## a-SiO2 with F coverage of 4.1 nm⁻², C atom (in C4H8O; bonded to 3 H and C) of reacted butanal (inserted into a surface Si-O bond), θ = 0.69 nm⁻²
r2SCAN on r2SCAN+rVV10 geometries results
remark: one small patch, and a learned potential made the glass; the surface is metastable, as it has a lower form; other products may be lower
Bader charge on C in the ground state: -0.03 e
Bader charge on core-ionised C, counting the hole's positive charge: -1.09 e
Bader electron gain ΔN of the adsorbate in response to core ionization (overestimates the transferred charge): 0.08

## amorphous HfO2 between Ru(0001) electrodes, model's 3 O atoms bonded to two Hf in the amorphous HfO2 in a stack
PBEsol on r2SCAN geometries results
remark: atoms' shifts narrowly missed their lab check; one small model of the interface; the stack has a lower, rebuilt form; the shift's zero is unsure by a few tenths of an eV
mean oxygen 1s core-level binding-energy shift (initial state) from the average over the amorphous HfO2 region 3 to 5.5 Å from the metal: -0.60 eV
min. initial-state O 1s BE shift vs. the mean BE in a-HfO2, 3–5.5 Å from the metal: -0.62 eV
maximum initial-state O 1s core-level shift relative to the mean line in amorphous HfO2 3 to 5.5 Å from the metal: -0.57 eV

## reaction SeH(CF3)(g) + e⁻ → Se(CF3)(g) + H⁻(g)
CCSD(T)//ωB97X-D3(BJ) results
remark: not checked against measurements
reaction threshold energy from thermochemistry at 0 K: 2.58 eV

## alpha-alumina in R-3c, Al-site Sc (Sc_Al), neutral charge state, isotropic average
PBEsol (partly with r2SCAN force constants) + T-matrix and Boltzmann transport results
remark: the same calculation in r2SCAN missed its lab check
300 K lattice thermal conductivity at a defect density of 1E17 cm-3: 36.5 W m-1 K-1
lattice thermal conductivity at 300 K for a defect concentration of 1 × 10¹⁸ cm⁻³: 36.4 W m-1 K-1
lattice thermal conductivity (LTC) with 1 × 10^19 defects/cm^3 at T = 300 K: 35.9 W m-1 K-1
κL at 300 K with 1 × 10²⁰ defects/cm³: 32.1 W m-1 K-1
lattice part of the thermal conductivity at 300 K with 1 × 10²¹ defects per cm³: 21.3 W m-1 K-1